With HSE06 hybrid DFT, we obtain for wurtzite AlN with Er on 4.17% of the cation sites (stress-free, one quasi-random Al46Er2N48 cell) an ε⊥^S (static, E ⊥ c) of 8.00 and a static dielectric tensor component ε33 at fixed strain of 9.55. With r2SCAN+rVV10, we obtain for Sc-doped wurtzite AlN with Sc on 33.3% of cation sites ((0001) film at +3% biaxial strain, one quasi-random Al32Sc16N48 cell) (remark: not checked against measurements) an ε⊥^S (static, E ⊥ c) of 9.89 and a static dielectric tensor component ε33 at fixed strain of 16.32.